DFT results

When vanadium on the Te site in γ-TeO₂ (1 in 8) is calculated with HSEsol (remark: doubtful), the computed widest DOS gap near the Fermi level E_F is 2.861 eV. As measured, undoped TeO2 (α, P41212) has an optical gap of 3.75 eV.
We ran vdW-DF3-opt2 on trigonal Ag₄Cu₃Al intermetallic (P3m1) and found that its density of electronic states g(E) within roughly 0.4 eV on either side of the Fermi level is 0.288 states/eV per atom.